DFT results

| crystal | symmetry | case | functional | remark | result |
|---|---|---|---|---|---|
| RbCuF3 | I4/mcm | (100) surface, 5.9 Å film | HISS | doubtful: it includes the strain energy of another functional's geometry | γ_surf 0.25 J/m^2 |
| orthorhombic TiVO4 (100) | Pmma, orthorhombic | 7.6 Å thick | hybrid DFT (HSE06) | - | density of states within about 0.2 eV of the Fermi energy 0.078 states/eV per atom; spin polarization around the Fermi energy 100 % |
| tetragonal Pt2Ge | I4/mmm, tetragonal | aluminum atom occupying a germanium lattice site (AlGe), 1/8 substitution | hybrid DFT (HSE06) | - | energy of substitution -1.26 eV |
| Y2Cu3InGa4 | C222 | - | DFT (LDA) | - | density of states within about 0.4 eV of the Fermi energy 0.368 states/eV per atom |
| tetragonal BaSr2Zn | P4mm, tetragonal | - | vdW-DF-cx | - | density of states within about 0.2 eV of the Fermi energy 0.834 states/eV per atom |
| trigonal Nb3AlC2N2 | P3m1, trigonal | neutral vacancy on the carbon sublattice (VC) (site 1 of 2), 32-site supercell | DFT (PBEsol) | - | density of states within about 0.4 eV of the Fermi energy 0.488 states/eV per atom |
| cubic RuRhZnSn | F-43m, cubic | - | DFT (PBEsol) | - | bulk modulus B 203 GPa |
| tetragonal Ta3W4 (101) | I4/mmm, tetragonal | 9.5 Å thick | hybrid DFT (HSE06) | - | work function 4.05 eV |
| HgTeSe2 | - | Sb substituting for Se in a sheet, 1 in 24 | DFT (r2SCAN) | - | energy of substitution 0.93 eV |
| monoclinic Ti3TaC | C2/m, monoclinic | - | DFT (PBEsol) | - | density of states within about 0.4 eV of the Fermi energy 0.973 states/eV per atom |
| Mg2GeO4 | Fddd | (001) surface, 13.5 Å film | vdW-DF2 | - | ionization potential 7.16 eV |
| tetragonal zirconium orthogermanate | I4_1/a, tetragonal | - | rSCAN | - | calculated band gap 4.60 eV |